Computed values

YGaN₂ (space group P3m1), -2.4% biaxial strain in the (0001) plane | LDA (VWN) | calculated band gap 1.04 eV
cubic zinc sulphide | SCAN | mean electron effective mass 0.19 m_e; vs experiment: electron mass 0.34 m_e (cubic)